r2SCAN with a full core hole predicts that a hydroxyl's O at interstitial H (charge +1) in amorphous oxide with a metal composition of In:Ga:Zn = 4:2:3 (remark: such values missed their lab check; a learned potential made the glass; some sites aren't minima in HSE06; some sites include a lasting rearrangement of the glass) has a ⟨E_onset⟩ of the O K edge (mean of 16 sites, σ_abs = 0.25 Mb, broadening 1 eV, aligned to exp. ZnO peak) of 533.33 eV, an O K-edge onset (σ = 0.25 Mb, 1 eV broadening, calibrated to expt. ZnO peak, min. of 16 sites) of 532.55 eV, a maximum O K-edge absorption onset over 16 sites (cross-section threshold 0.25 Mb, 1 eV broadening, calibrated to the measured ZnO peak) of 533.95 eV, a 1σ dispersion in the onset position of the oxygen K absorption edge over 16 sites of 0.33 eV, a site-averaged oxygen K-edge X-ray absorption onset for the 3 atoms bound to 2 indium and 1 zinc (taken at 0.25 Mb after 1 eV broadening and calibration to the experimental peak of ZnO) of 533.17 eV and a site-averaged oxygen K-edge X-ray absorption onset for the 6 atoms bound to 1 indium and 2 zinc (taken at 0.25 Mb after 1 eV broadening and calibration to the experimental peak of ZnO) of 533.36 eV.
B2GP-PLYP-D3(BJ)//ωB97X-D3(BJ) predicts that the gas-phase dissociative electron attachment e⁻ + BMe2(NSi2H6) → BMe2 + NSi2H6⁻ (remark: not checked against measurements) has a thermochemical threshold at 0 K of 2.82 eV.
DFT-HSE06 predicts that the C-O pair (CSi–OC) in 3C-SiC (ground-state structure at each charge state q) (remark: not checked against measurements) has a relaxation volume in charge state +2 with the Fermi level at the valence band maximum of -8.8 Å^3, a relaxation volume in charge state +2 with the Fermi level at the conduction band minimum of -9.7 Å^3, a gradient of formation energy against tensile biaxial strain, (001) plane, charge +2, p-type limit (E_F at VBM) of 170 meV/%, a dE_f/dε for uniaxial stress ∥ [110] (ε > 0 in tension, q = +2, E_F = E_VBM, min. over orientations) of 9 meV/% and a max ∂E_form/∂ε for [110] uniaxial stress, tension positive, maximum taken over orientations, charge state q = +2, ε_F = VBM of 170 meV/%.
PBEsol on HSE06 geometries gives Zn on the Si site (ZnSi) in orthorhombic Si₂N₂O in Cmc2₁, No. 36 (charge -1, spin 1/2, about C1 symmetry, nucleus: Si with 1 O at 1.62 Å and 3 N at 1.71 to 1.73 Å, 1.73 Å from the atom with the most spin, the lower in isotropic coupling's size of 2 such) (remark: the isotropic part lacks core polarization) an isotropic part of the ²⁹Si hyperfine tensor of 19.2 MHz and an anisotropic ²⁹Si hyperfine constant b (A∥ = a + 2b) of 0.36 MHz.
detailed balance with unit sticking on optB88-vdW//rev-vdW-DF2 gives Ir(acac)3 adsorbed on Si-terminated IrSi(011) (axes b < a < c) (acac: acetylacetonate) (remark: the same calculation in rev-vdW-DF2 missed its lab check on binding energies) a log₁₀ of the desorption rate coefficient in s⁻¹ at 200 °C of -0.8, a log₁₀ of the desorption rate coefficient in s⁻¹ at 300 °C of 3.0 and a log₁₀ of the desorption rate coefficient in s⁻¹ at 400 °C of 5.7.
rev-vdW-DF2 predicts that the reaction PO* → O* + P* on Co(0001) (remark: not checked against measurements) has a reaction energy with each species adsorbed separately of -0.34 eV.
HISS predicts that missing oxygen atom in the amorphous InGaZnO₄ network (simulation cell of 168 atoms, sample ID 2, Fermi level at the conduction band bottom, energies vs. ½O₂) (remark: a learned potential made the glass; not checked against measurements) has a combined formation (lowest) and long-range migration energy, E_f + E_b, in the +2 charge state of 4.70 eV.
r2SCAN+rVV10 predicts that atomic N adsorbed on a free sheet of graphene (adsorbate surface density 0.77 × 10¹⁸ m⁻²) has an adsorbate net charge from Bader analysis of -0.56 e, a work function shift upon adsorption of 0.40 eV and an adsorbate magnetic moment, Hirshfeld spin analysis, magnitude of 0.75 μ_B.